- MgHgZn2S4 (space group R3m), -1.2% biaxial strain in the (0001) plane: PBEsol volume 21.2 A^3/atom